Computed values

* monoclinic Zn2VO4 (C2/m, No. 12): PBEsol DOS within ~0.2 eV of E_F 0.454 states/eV per atom, spin polarization around the Fermi energy 100 %, Hill-averaged shear modulus G_H 36.47 GPa, Young's modulus (Voigt–Reuss–Hill average) 97.17 GPa, maximum atom-resolved spin moment 0.869 Bohr magnetons, Poisson's ratio (Voigt–Reuss–Hill average) 0.332
* orthorhombic Pb2HgSSe2 (Imm2, No. 44): r²SCAN DOS within ~0.2 eV of E_F 0.070 states/eV per atom
* tetragonal Ni3Ga2Al (P4/mmm, No. 123): r2SCAN-L DOS within ~0.2 eV of E_F 0.435 states/eV per atom
* cubic MgScAuCu (F-43m, No. 216): LDA (VWN) DOS within ~0.2 eV of E_F 0.594 states/eV per atom, average electron speed at the Fermi level 5.730 10⁵ m/s